DFT results

- LuMgGa in P6̄2m, hexagonal: r2SCAN mass per unit volume 7.02 g/cc, energy relative to the most stable decomposition products -29 meV per atom, cohesive energy Ec 3.47 eV per atom, DOS at EF 0.11 per eV per atom
- NpPd₂Ge₂ in I4/mmm, tetragonal: r2SCAN mass per unit volume 10.55 g/cc, energy relative to the most stable decomposition products -19 meV per atom, cohesive energy Ec 4.78 eV per atom, DOS at EF 0.52 per eV per atom
- LiMoF₄ in C222₁, orthorhombic: r²SCAN+U volume 13 Å3/atom
- Sr4CrSe5 in P21/m: r²SCAN+rVV10 formation enthalpy -2.0 eV per atom
- VBO₄ in C222₁, orthorhombic: r2SCAN formation enthalpy -2.5 eV per atom
- hexagonal Mn₃Ga: r2SCAN modulus of rigidity (G) 61.6 GPa, Young's modulus (Y) 149 GPa
- MnFeSe2 in P-4m2: r2SCAN formation enthalpy -0.4 eV per atom
- Li2TiS3 in C2/m: r²SCAN+rVV10 mass per unit volume 2.70 g/cc, energy relative to the most stable decomposition products -40 meV per atom, cohesive energy Ec 4.46 eV per atom